DFT results

* diamond cubic Si in Fd-3m, C on Si's site next to interstitial Cl, charge -1, Cs but nearly C3v symmetry: RPBE at r2SCAN's lattice C–Si separation averaged over 3 neighbours of the defect's carbon atom (64-site supercell, single-k-point sampling) 1.919 Å, bond length r(Cl–Si) at the defect centre (64-site cell, one-point Brillouin-zone sampling) 2.074 Å